First-principles data

crystal & system & theory & remark & surface stress along the cell's 2.96 Å edge (positive if tensile) [N/m] & surface stress perpendicular to the cell's 2.96 Å edge (positive if tensile) [N/m] & magnitude of the shear surface stress along the cell's 2.96 Å edge [N/m] \\
\hline
(100) slab in vacuum with 4 cation layers cleaved from bulk rock-salt MgO (space group Fm-3m) & clean surface & r2SCAN+rVV10 & not checked against measurements & 3.51 & 3.51 & 0.00 \\